Crystal & Space group & System & Theory & Remark & Average DOS within approximately ±0.4 eV of the Fermi level [states/eV per atom] \\
\hline
HfZr2TaS8 & - & zirconium-site yttrium (Y_Zr) (site 1 of 2) in a sheet, sublattice concentration 1/4 & DFT-PBE & - & 0.192 \\
hexagonal Sc6CdIn & P-6m2 & scandium-site tungsten (W_Sc) (site 2 of 2), sublattice concentration 1/18 & DFT-r2SCAN & doubtful: the average over energy may be far from the value at the Fermi level itself, and can even change the other way & 1.071 \\
tetragonal CeCo2Si2 & I4/mmm & neutral cerium monovacancy (V_Ce), supercell size: 25 atoms & RPBE & - & 1.237 \\
monoclinic Hf2WTiC4 & C2/m & - & DFT-PBE & - & 0.302 \\